RPBE//rev-vdW-DF2 run on CH2NH2* → CH2* + NH2* on Ru(0001) (remark: not checked against measurements) finished: reaction energy (each species adsorbed separately) = -0.35 eV
ωB97M-V//r²SCAN+rVV10 run on amorphous SiO2 surface bearing 4.1 OH groups per nm², reaction Ru(cymene)(chd) → Ru(cymene)* + chd (with further changes of bonds; Ru(cymene)(chd) = (1,3-cyclohexadiene)(p-cymene)ruthenium), 1.45 nm² cell (remark: not checked against measurements; one patch of a glass that a learned potential made; other bonds change too; the slab has a lower form) finished: reaction energy (from the separated reactants to the separated products) = 0.81 eV
RPBE//rev-vdW-DF2 run on reaction MoCp(CO)2(NO)* → Mo(CO)2(NO)* + (Cp)* on Mo(321) (remark: this method puts whole depositions too far uphill) finished: reaction energy (each species adsorbed separately) = -0.84 eV